DFT results

Task: estimate the r2SCAN result for Sc₄ZnGeC₂ [P6̄m2, no. 187].
Answer: width of hyperbolic range 0.35 eV and mean interband ε2 from 800 to 2500 nm 18

Q: What does r2SCAN give for YbSi₃ [I4/mmm, no. 139]?
A: The width of hyperbolic range is 0.00 eV and the mean interband ε2 from 800 to 2500 nm is 54.